## a-InGaZnO$_4$ (low density, 4.75 g/cc), In atom (with a share of the trapped electrons; neighbours O at 2.12, 2.18 and 2.18 Å; nearest metal Zn at 2.49 Å; 4.74 Å from the defect) at interstitial H (charge -1; as a hydroxyl; nearest metals Zn at 2.4 Å, In at 2.7 Å, In at 2.8 Å, Zn at 2.9 Å and In at 2.9 Å)
r2SCAN meta-GGA results
remark: such values missed their lab check, which had only other elements; a learned potential made the glass; metals trap two of the electrons, and in HSE06 such forms are almost never as stable as charge +1; includes a lasting rearrangement of the glass
¹¹⁵In NMR quadrupolar coupling parameter C_Q: -422 MHz
electric-field-gradient (EFG) asymmetry η: 0.35